First-principles data

LDA predicts that orthorhombic Pd₄Ge (space group Cmmm, #65) has a DOS near EF (about ±0.2 eV) of 0.462 states/eV per atom.
rVV10 predicts that a sheet of Hf2ZrTiTe8 (space group C2/m) (2 layers) has a DOS near EF (about ±0.2 eV) of 0.317 states/eV per atom.
mBEEF predicts that a (010)-cut slab of Y₆N₅F (around 10 Å thick, {110} surface in the parent cubic setting) has a DOS near EF (about ±0.2 eV) of 0.227 states/eV per atom.
r²SCAN predicts that the (10-10) surface of CaIrSn (space group P-62m) (18.6 Å film) has a DOS near EF (about ±0.2 eV) of 0.423 states/eV per atom.
GGA-PBEsol gives the (10-10) surface of SrIn5 (space group P6/mmm) (13.4 Å film) a DOS near EF (about ±0.2 eV) of 0.627 states/eV per atom.
HSEsol predicts that hexagonal PtPd₃ (space group P6̄m2, #187) has a DOS near EF (about ±0.2 eV) of 1.366 states/eV per atom and a mean Fermi speed of 3.556 10⁵ m/s.
rev-vdW-DF2 predicts that the (100) surface of tetragonal BaZn₂AlSn (space group I4mm, #107) (11.5 Å thin film) has a DOS near EF (about ±0.2 eV) of 0.368 states/eV per atom.
HSE gives cubic Ni₃Sb (space group Pm3̄m, #221) a DOS near EF (about ±0.2 eV) of 0.550 states/eV per atom.
HSEsol predicts that the (101̄0) surface of hexagonal ZrNi₂Sn (space group P6₃/mmc, #194) (11.0 Å thin film) has a DOS near EF (about ±0.2 eV) of 0.502 states/eV per atom.
LDA predicts that the (001) surface of tetragonal Ti₆C₂N (space group P4₂/mnm, #136) (9.2 Å thin film) has a DOS near EF (about ±0.2 eV) of 0.929 states/eV per atom.
HSE12 gives the (101̄0) surface of hexagonal TiCu₂ (space group P6₃/mmc, #194) (8.3 Å thin film) a DOS near EF (about ±0.2 eV) of 0.271 states/eV per atom, a spin polarization ratio near the Fermi energy of -3.22 % and a largest local magnetic moment (spin contribution) of 1.657 μB.
r²SCAN predicts that a (112̄0)-cut slab of MnCuGa (film thickness ~8 Å) has a DOS near EF (about ±0.2 eV) of 0.521 states/eV per atom, a spin polarization ratio near the Fermi energy of -44.44 % and a largest local magnetic moment (spin contribution) of 3.974 μB.
HSE12s predicts that tetragonal SrNiGa₃ (space group I4mm, #107) has a DOS near EF (about ±0.2 eV) of 0.387 states/eV per atom.
mBEEF predicts that Nb5Cr (space group Cmmm) has a DOS near EF (about ±0.2 eV) of 1.226 states/eV per atom.
GGA-PBEsol gives the (10-10) surface of HfV2B6 (space group P6/mmm) (9.1 Å film) a DOS near EF (about ±0.2 eV) of 0.270 states/eV per atom.
GGA-PBEsol gives the (110) surface of tetragonal GdPtSi (space group I4₁md, #109) (7.2 Å thin film) a DOS near EF (about ±0.2 eV) of 0.767 states/eV per atom, a spin polarization ratio near the Fermi energy of -4.21 % and a largest local magnetic moment (spin contribution) of 6.995 μB.